{"formula": "α-cristobalite SiO₂(101) with a single-silanol surface concentration of 4.9 × 10¹⁴ cm⁻²", "case": "reaction O-H* + TiBr4 → O-TiBr3* + HBr (first ligand exchange), 1.63 nm² supercell", "xc": "HSE06-D3(BJ)//r2SCAN+rVV10 with a ωB97M-V cluster correction", "remark": "not checked against measurements", "adsorption energy before reaction (negative if bound) [eV]": -0.83, "reaction energy (from the separated reactants to the separated products) [eV]": -0.52, "reaction energy (from the separated reactants to the adsorbed products, before desorption) [eV]": -0.91, "desorption energy of the gaseous product [eV]": 0.39}
{"formula": "Si(100)-(2×1), with one H on each dimer atom", "case": "etch step H2O2(g) → H2O (near the surface, with no covalent bond to it) + O (on its neighbour Si and a further Si), with the surface's Si-Si parted (the first reaction of H2O2 near the Ge-Si back bond of (*Si)2(*SiH)GeH; Ge in place of the reacting Si atom), 1.18 nm² cell", "xc": "RPBE//r2SCAN+rVV10", "remark": "not checked against measurements", "adsorption energy before reaction (negative if bound) [eV]": 0.14, "reaction energy (from the separated reactants to the product) [eV]": -3.95}